Simulation summary

At the Boltzmann equation in the hybrid HSE06 level, cubic double perovskite Ba2ZnWO6 (temperature: 300) shows an average κ_L at 300 K (HSE06, BTE) of 3.98 W m⁻¹ K⁻¹, a lowest principal lattice thermal conductivity (LTC) at 300 K from an HSE06 phonon BTE calculation of 3.98 W m⁻¹ K⁻¹, a ratio of largest to smallest principal lattice thermal conductivity at 300 K from the phonon Boltzmann equation at the HSE06 level of 1.00, a HSE06-BTE average phonon linewidth normalized by frequency at 300 K of 2.55 % and an off-diagonal fraction κ_OD/κ_L at 300 K from phonon Boltzmann transport at the HSE06 level of 8.99 %. According to r2SCAN+rVV10, CsHg3Bi (space group Cmcm) has a bulk elastic modulus of 29 GPa.